* rhombohedral AlBN2 (space group R3m), +1.6% uniaxial strain along [0001]: DFT-r2SCAN average volume per atom 8.3 Å3/atom
* hexagonal TbCsS2 (space group P6_3/mmc): DFT-HSE06 net spin moment 1.50 Bohr magnetons per atom